| formula | symmetry | case | functional | remark | isotropic ¹³C hyperfine coupling a [MHz] | axial ¹³C hyperfine coupling b (A∥ = a + 2b) [MHz] | net spin on the atom (in its Voronoi cell) [electrons] |
|---|---|---|---|---|---|---|---|
| 4H-silicon carbide | P6$_3$mc | Zn substitutional on Si, 4H polytype, charge 0, spin 1, on the hexagonal site of Si, about Cs symmetry, nucleus: C with 3 Si at 1.85 to 1.87 Å and 1 Zn at 2.12 Å, with the most spin | PBEsol on HSE06 geometries | - | 11.3 | 12.6 | 0.294 |
| carbon | Fd$\bar{3}$m | substitutional As, charge 0, spin 1/2, about C3v symmetry, nucleus: C with 4 C at 1.54 Å, 4.64 Å from the atom with the most spin, mean of 3 alike | DD-PBE0 on HSE06 geometries | the cell is far too small for this state | 31.6 | 0.22 | 0.006 |